First-principles data

Compound & Case & Theory & Remark & Length of the new Mo-N bond in the product [Å] \\
\hline
amorphous Si3N4 with 4.3 NH2 and 4.3 NH per nm² & reaction N-H* + Mo(MeCp)(CO)2(NO) → N-Mo(CO)2(NO)* + MeCpH (Mo(MeCp)(CO)2(NO) = dicarbonyl(methylcyclopentadienyl)(nitrosyl)molybdenum), 1.16 nm² cell & r2SCAN+rVV10 & its edge-sharing tetrahedra may be unusually reactive; one patch of a glass that a learned potential made; the slab has a lower form & 2.06 \\